DFT results

According to r2SCAN+rVV10, Ru/Rh(100) (single adatom) (remark: functionals disagree on its spin) has a distance to the closest Rh atom at the transition state for the easiest surface hop of 2.32 Å, a height h at the TS of the most favorable hop, above the top atom of the clean surface of 1.81 Å, a QTAIM (Bader) charge at the saddle point of the lowest-barrier hop of 0.25 e and an absolute Hirshfeld spin moment of the adatom at the saddle point of the easiest hop of 2.49 μB.